Simulation summary

Mo2NiPt in Pmm2, orthorhombic, 2 GPa by HSE06 → D(E) averaged from about 0.2 eV below to about 0.2 eV above E_F 0.508 states/eV per atom, mean magnitude of the group velocity on the Fermi surface 5.018 10⁵ m/s